DFT (LDA) gives the point defect Ag_Ir (next to 3 Ga and 6 Th) in ThIrGa (P31m, trigonal) (1 in 9) (remark: doubtful: it includes the strain energy of another functional's geometry) a substitution energy of 1.65 eV.
WC gives Si substituting for Ga (site 1 of 2) in defect chalcopyrite ZnGa2S4 (I-4) (1 in 10) (remark: doubtful: it includes the strain energy of another functional's geometry) a substitution energy of 1.96 eV.
DFT-PBEsol predicts that the point defect Re_W in CoWP (Pnma, orthorhombic) (1 in 8) has a substitution energy of 0.33 eV.
DFT (LDA) predicts that the point defect Ag_Li in LiHg₃ (P6₃/mmc, hexagonal) (1 in 6) has a substitution energy of 1.28 eV.
DFT-PBE gives Cd substituting for In in InGaAlP3 (P3m1) (1 in 4) a substitution energy of 0.89 eV.
SevenNet-l3i5 (machine-learned potential) predicts that F substituting for O in K2TaBiO6 (Fm-3m) (1 in 18) has a substitution energy of -2.11 eV.
PW91 gives the point defect Sb_Sn in SiSn (Pmma, orthorhombic) (1 in 16) (remark: doubtful: it includes the strain energy of another functional's geometry) a substitution energy of 0.40 eV.
DFT (LDA) gives the point defect S_P (site 1 of 4) in Al₅P₄As (R3m, rhombohedral) (1 in 12) (remark: doubtful) a substitution energy of 0.12 eV.
DFT (LDA) gives the point defect Re_W in a sheet of WTe₂ (1 in 12) (remark: doubtful: it includes the strain energy of another functional's geometry) a substitution energy of 0.99 eV.
DFT-PBEsol predicts that As substituting for S in Cd2SSe (R-3m) (1 in 7) has a substitution energy of 1.81 eV.
PET-OMat-S (machine-learned potential) gives the point defect Cd_Mg in S-phase MgCuAl₂ (1 in 12) a substitution energy of 0.62 eV.
DFT (LDA) predicts that Sb substituting for Mo (next to 6 S) in Mo3CrS4Se4 (P3m1) (1 in 9) (remark: doubtful: it includes the strain energy of another functional's geometry) has a substitution energy of 5.17 eV.
DFT-PBE gives the point defect Al_Hf (4-fold site) in Hf₃N₄ (I4₁/amd, tetragonal) (1 in 12) (remark: doubtful: it includes the strain energy of another functional's geometry) a substitution energy of 3.22 eV.
PET-MAD-S 1.6 (machine-learned potential) predicts that the point defect Cl_Se in MoSeTe (P6̄m2, hexagonal) (1 in 8) (remark: doubtful: it includes the strain energy of another functional's geometry) has a substitution energy of 0.33 eV.
PBE+D3 predicts that the point defect Ga_Al (3-fold site) in Al₂NP (P3m1, trigonal) (under -0.5% of biaxial strain in the (0001) plane (on the ordered crystal's own axes), 1 in 18) (remark: doubtful: it includes the strain energy of another functional's geometry) has a substitution energy of 1.19 eV.
LAK predicts that a vanadium dopant on a Mo site (site 2 of 2) in TiMoN₂ (P3m1, trigonal) (1 in 8) (remark: doubtful: it includes the strain energy of another functional's geometry) has a substitution energy of -1.20 eV.
PBE+D3(BJ) gives the point defect Br_Te (site 1 of 3) in Sb₄Se₃Te₃ (Pm, monoclinic) (1 in 12) (remark: doubtful) a substitution energy of -0.53 eV.
DFT-r2SCAN gives the point defect Bi_Pb (next to 3 S and 3 Se) in Pb₅S₂Se₃ (C2/m, monoclinic) (1 in 15) a substitution energy of 1.29 eV.
DFT (LDA) gives the point defect S_Sb in KCdSb (P4/nmm, tetragonal) (1 in 8) a substitution energy of -0.54 eV.
WC predicts that the point defect Br_Se (3-fold site) in Chevrel-phase Mo₆InSe₈ (R3̄, rhombohedral) (1 in 16) (remark: doubtful: it includes the strain energy of another functional's geometry) has a substitution energy of -0.55 eV.
PET-OMat-S (machine-learned potential) gives P substituting for C (next to 1 Nb and 3 Si) in NbSi2C3 (P3m1) (1 in 12) a substitution energy of 0.06 eV.
DFT-r2SCAN gives the point defect Mo_Ta in TaNbVN₃ (R3, rhombohedral) (1 in 4) a substitution energy of 1.42 eV.
rSCAN gives the point defect Mg_Sr in Ba₃SrS₄ (Pm3̄m, cubic) (1 in 4) (remark: doubtful: it includes the strain energy of another functional's geometry) a substitution energy of 2.58 eV.
DFT-PBEsol gives Cd substituting for Pb in Ga4PbSi (R3m) (1 in 4) a substitution energy of -0.07 eV.